First-principles data

α-alumina, substitutional Hf on the Al site, charge 0, spin 1/2, about C3 symmetry, nucleus: Hf with 6 O at 2.02 to 2.17 Å, part of the defect and with the most spin
functional: HSE06
remark: hardly checked against measurements for such a metal; the orbital term is left out, and may be large; the isotropic part lacks core polarization
isotropic ¹⁷⁷Hf hyperfine coupling a: 81.1 MHz
axial ¹⁷⁷Hf hyperfine coupling b (A∥ = a + 2b): 18.6 MHz

monoclinic hafnium oxide, pair made of substitutional La on the Hf site and a H interstitial, charge +1, spin 1/2, about C1 symmetry, nucleus: Hf with 7 O at 2.02 to 2.47 Å, 2.05 Å from the atom with the most spin
functional: DD-PBE0 on HSE06 geometries
remark: the isotropic part lacks core polarization
isotropic ¹⁷⁷Hf hyperfine coupling a: -21.6 MHz
axial ¹⁷⁷Hf hyperfine coupling b (A∥ = a + 2b): -0.95 MHz